r2SCAN+rVV10 predicts that monoclinic Y₃Sr₂Te₆ [No. 12] has a shear modulus of 26 GPa and a Young's modulus of 65 GPa. r2SCAN predicts that tetragonal Ga₆AgBa [No. 123] has a shear modulus of 30 GPa and a Young's modulus of 77 GPa. r2SCAN predicts that MgAg5 [Cmmm] has a shear modulus of 30 GPa and a Young's modulus of 81 GPa. r2SCAN+rVV10 gives tetragonal Y₄Te₇ [No. 111] a shear modulus of 33 GPa and a Young's modulus of 83 GPa. r2SCAN gives orthorhombic Ga₃Ru₄Sc [No. 47] a shear modulus of 93 GPa and a Young's modulus of 242 GPa. r2SCAN gives rhombohedral TeO₃ (tellurium trioxide) [No. 167] a shear modulus of 116 GPa and a Young's modulus of 259 GPa. r2SCAN predicts that Li6TaNbTe8 [P-4m2] has a shear modulus of 4 GPa and a Young's modulus of 11 GPa. r2SCAN+rVV10 predicts that rhombohedral Bi₂AsSe [No. 166] has a shear modulus of 14 GPa and a Young's modulus of 38 GPa. r2SCAN+U gives monoclinic MoFeLiO₄Cl [No. 11] a shear modulus of 25 GPa and a Young's modulus of 65 GPa. r2SCAN+U predicts that spinel Rh₂MgO₄ has a shear modulus of 58 GPa and a Young's modulus of 157 GPa. r2SCAN+U gives cubic CuMn₂O₄ (copper manganite) [No. 212] a shear modulus of 61 GPa and a Young's modulus of 162 GPa. r2SCAN gives cubic Tl₃Th [No. 221] a shear modulus of 27 GPa and a Young's modulus of 71 GPa.